Calculated properties

Formula & Symmetry & Case & Functional & Remark & E$_{f}$ [eV atom⁻¹] \\
\hline
monoclinic In$_{2}$Ga$_{4}$Te$_{5}$Se & Cm & - & r2SCAN+D3(BJ) & - & -0.46 \\
tetragonal Ti$_{3}$MnPd$_{4}$ & P4/mmm & - & DFT-HSE06 & doubtful: it includes the strain energy of another functional's geometry & -0.47 \\
Y7Ni2Te2 & Imm2 & - & DFT-PBEsol & - & -0.70 \\
orthorhombic BaSrPt$_{2}$Sn$_{6}$ & Amm2 & - & MS-PBEl & - & -0.71 \\
VPt3S2Se6 & Pm & - & PET-OMat-S (machine-learned potential) & doubtful: it includes the strain energy of another functional's geometry & -0.41 \\
orthorhombic Ca$_{6}$HfSe$_{5}$S$_{3}$ & Fmm2 & - & DFT-r2SCAN & - & -2.22 \\
IrRhZnGa & F-43m & - & SOGGA & doubtful: it includes the strain energy of another functional's geometry & -0.50 \\
monoclinic ZrNb$_{3}$Fe$_{4}$P$_{4}$ & Pm & - & DFT-HSE06 & - & -0.63 \\
monoclinic Bi$_{2}$In$_{3}$SbTe$_{9}$ & Cm & two-dimensional (2D) nanosheet, 1 layer & DFT (LDA) & doubtful: it includes the strain energy of another functional's geometry & -0.17 \\
cubic WRh$_{3}$ & Pm$\bar{3}$m & - & r2SCAN+SOC & doubtful: it includes the strain energy of another functional's geometry & -0.22 \\
cubic MgZrPtAg & F$\bar{4}$3m & - & SevenNet-0 (machine-learned potential) & - & -0.59 \\
trigonal La$_{2}$PdAl$_{6}$ & P$\bar{3}$m1 & - & r2SCAN+SOC & doubtful: it includes the strain energy of another functional's geometry & -0.55 \\